Computed values

## rhombohedral TlSbTe2 in R-3m, no. 166
GGA-PBEsol results
remark: doubtful: it includes the strain energy of another functional's geometry
ΔEf: -0.17 eV atom⁻¹

## tetragonal Ni3Zn3FeGe in P4mm, no. 99, on the lattice of FeCo3Ni3Ge
PBE+rVV10L results
density of states within about 0.2 eV of the Fermi energy: 0.700 states/eV per atom
spin polarisation of the electronic states near the Fermi level: -30.38 %
maximum local spin moment: 2.085 Bohr magnetons

## trigonal MnLi2F6 in P-3m1, no. 164, +2% biaxial strain in the (0001) plane
GGA-PBEsol results
ε⊥ (normal to the (0001) plane): -1.124 %

## Pd3Ni4Ge4Si in I4mm
PET-OMat-S (machine-learned potential) results
ΔEf: -0.30 eV atom⁻¹